Calculated properties

Task: estimate the DD-PBE0 on HSE06 geometries result for Y incorporated on the Hf sublattice neighboring interstitial Cu (Y_Hf–Cu_i) in monoclinic hafnium oxide (charge -1, spin 1/2, about C1 symmetry, nucleus: Hf with 7 O at 2.08 to 2.27 Å and 1 Cu at 2.70 Å, 2.7 Å from the atom with the most spin) (remark: hardly checked against measurements for such a metal; this charge is never the stable one; the orbital term is left out, and may be large; the isotropic part lacks core polarization).
Answer: isotropic ¹⁷⁷Hf hyperfine coupling a -0.45 MHz and axial ¹⁷⁷Hf hyperfine coupling b (A∥ = a + 2b) 4.30 MHz